First-principles data

Q: What does r²SCAN on HSE06 geometries give for a Cl–Sc defect pair (Cl_C–Sc_Si) in 4H-SiC (4H polytype, charge -1, spin 1/2, on the hexagonal site of C and the quasi-cubic site of Si, about C1 symmetry, nucleus: C with 4 Si at 1.84 to 1.90 Å, 1.84 Å from the atom with the most spin) (remark: in a test radical the isotropic part was over 25% off the all-electron value)?
A: The isotropic ¹³C hyperfine coupling constant is 34.6 MHz and the b(¹³C) (where A∥ = a + 2b) is 1.99 MHz.

Task: estimate the DD-PBE0 on HSE06 geometries result for Al on C's site next to Sn on C's site in C [Fd-3m] (charge 0, spin 1/2, about Cs symmetry, nucleus: C with 4 C at 1.50 to 1.62 Å and 1 Al at 2.11 Å, 2.98 Å from the atom with the most spin, mean of 2 alike).
Answer: isotropic ¹³C hyperfine coupling constant -13.6 MHz, b(¹³C) (where A∥ = a + 2b) 1.23 MHz and integrated spin magnetization in the atom's Voronoi volume 0.002 electrons